r²SCAN+rVV10 run on polar o-phase (Pca21) Hf0.5Zr0.5O2 (001) film with 6 layers of metal ions and vacuum on both sides, [001] polar axis, alternating Hf/Zr cation planes, OH⁻ adsorption on the positive face and H⁺ adsorption on the negative face, 1 of each per 53 Å² (1×2) cell (remark: not checked against measurements; includes the effect of the field from its faces' net charge) finished: half the slab's total excess 2D stress along the 5.04 Å lattice vector (tensile positive) = -1.14 N/m, half the slab's total excess 2D stress perpendicular to the 5.04 Å lattice vector (tensile positive) = 2.45 N/m, magnitude of the excess shear stress per face along the 5.04 Å cell edge = 0.44 N/m